First-principles data

Compound & Space group & Case & Theory & Remark & Result \\
\hline
CdBe$_{4}$S$_{2}$Se$_{3}$ & Imm2 & +3% uniaxial strain along [010] & PET-OMat-S (machine-learned potential) & - & volume 18.5 Å³/atom \\
NaLaRuH$_{6}$ & F$\bar{4}$3m & - & HSE06 & - & mean electron effective mass 0.74 m_e \\
ordered Cd$_{0.4}$Zn$_{0.6}$S$_{0.6}$Se$_{0.4}$ & Imm2 & - & MACE-MPA-0+D3(BJ) (machine-learned potential) & - & shear modulus (Hill average) 21.58 GPa; Young's modulus (Hill average) 58.14 GPa; Poisson's ratio (Hill average) 0.347; longitudinal speed of sound in a polycrystal 4.349 km/s; transverse speed of sound in a polycrystal 2.104 km/s; elastic Debye temperature 247.6 K \\
Ba$_{2}$Zn$_{3}$Ag & R$\bar{3}$m & - & N12 & - & volume 25.1 Å³/atom \\
MgSc$_{3}$O & Pmmm & - & HSE06 & - & theoretical band gap 0.00 eV \\
SrHfO$_{3}$ & C2/m & - & r2SCAN & doubtful: two programs disagree under PBEsol & lattice constant a 11.61 Å \\
MoRu$_{3}$Al$_{2}$ & P4/mmm & - & HSE12s & - & density of states within about 0.2 eV of the Fermi level 0.372 states/eV per atom \\
P$_{2}$S$_{2}$Se & Immm & - & PBEsol & - & volume 18.0 Å³/atom \\
Cr6AlSi & P4/mmm & - & r2SCAN & doubtful & theoretical band gap 0.00 eV \\
ordered Ta$_{0.5}$Nb$_{0.5}$C & I4$_{1}$/amd & - & BEEF-vdW & - & formation energy -0.62 eV/atom \\
Ag$_{3}$Cu$_{2}$ & C2/m & - & rev-vdW-DF2 & - & density of states within about 0.4 eV of the Fermi level 0.279 states/eV per atom \\
GaVO$_{4}$ & C2/m & - & M05-2X & - & theoretical smallest direct gap 7.218 eV \\
WPt$_{4}$ & I4/m & - & PET-OMat-S (machine-learned potential) & - & elastic constant C44 135.4 GPa; highest zone-centre vibration of the computed cell 167.4 cm⁻¹; Poisson's ratio (Hill average) 0.336; longitudinal speed of sound in a polycrystal 4.350 km/s; transverse speed of sound in a polycrystal 2.162 km/s; elastic Debye temperature 289.6 K \\
CaYS2 & P4/mmm & - & PET-MAD-S 1.6 (machine-learned potential) & - & shear modulus (Hill average) 39.18 GPa; Young's modulus (Hill average) 100.1 GPa; elastic constant C11 125.5 GPa; elastic constant C12 77.97 GPa; elastic constant C13 23.96 GPa; elastic constant C33 172.9 GPa \\
Cs2KNa3H4F2 & C2 & - & HSE06 & - & theoretical band gap 3.94 eV \\
FeNi3B2 & Fmm2 & - & HSE06 & not the ground state & net magnetic moment 0.56 μB/atom \\
AgGaSTe & I2$_{1}$2$_{1}$2$_{1}$ & - & PBEsol & without LO-TO splitting & highest zone-center phonon frequency 313 cm-1 \\
AgCu & Pm$\bar{3}$m & - & PBEsol+SOC & - & density of states within about 0.2 eV of the Fermi level 0.288 states/eV per atom; mean Fermi velocity 12.45 10⁵ m/s; elastic constant C11 136.0 GPa; elastic constant C12 137.3 GPa; elastic constant C44 81.82 GPa \\
ordered Ba$_{0.5}$Sr$_{0.5}$TiN$_{2}$ & I$\bar{4}$ & - & r2SCAN+D3(BJ)-ATM & - & highest zone-centre vibration of the computed cell 846.5 cm⁻¹; energy of mixing from BaTiN2 and SrTiN2 in the I-42d structure 14.58 meV/atom \\
ZrSn$_{2}$S$_{3}$Se$_{3}$ & P3m1 & - & rSCAN & doubtful: it includes the strain energy of another functional's geometry & formation energy -0.85 eV/atom \\
TaMn$_{4}$Os & F$\bar{4}$3m & - & WC & - & formation energy -0.18 eV/atom \\
ZnHfO$_{3}$ & Pnma & - & optB88-vdW & - & volume 11.5 Å³/atom \\
ordered WTe$_{0.25}$Se$_{1.75}$ & Cm & - & r2SCAN+rVV10 & doubtful & mean electron effective mass 0.49 m_e \\
ordered BaGe$_{0.5}$Si$_{0.5}$N$_{2}$ & I$\bar{4}$ & - & MACE-MPA-0+D3(BJ) (machine-learned potential) & - & shear modulus (Hill average) 47.92 GPa; Young's modulus (Hill average) 126.2 GPa; elastic constant C11 237.9 GPa; elastic constant C12 67.60 GPa; elastic constant C13 90.77 GPa; elastic constant C33 114.4 GPa \\